Simulation summary

## Nb₃Au (No. 223)
rev-vdW-DF2 results
longitudinal speed of sound: 4.97 km/s
transverse speed of sound: 2.38 km/s
Debye temperature: 296 K
lab value: Debye temperature = 280 K (A15, calorimetric)